TiTaPd4 (P4/mmm) by r2SCAN -> ρλ along the worst axis 26.4 ×10⁻¹⁶ Ω m²